Simulation summary

| Compound | Case | Method | Remark | W 4f7/2 XPS peak position on a Fermi-referenced binding-energy scale calibrated with one measured line [eV] | W 4f7/2 chemical shift referenced to the substrate's own W 4f7/2 line [eV] |
|---|---|---|---|---|---|
| bare W(110) | surface W atom (bonded to 10 W, and to O of the adsorbate; 0.1 Å above the adsorbate-free surface's top heavy atom; one of 2 alike) beside intact adsorbed acetylacetone (enol), coverage 0.88 per nm² | RPBE ΔSCF on r²SCAN+rVV10 geometries | its lab check passed, but had no case like this | 31.41 | 0.01 |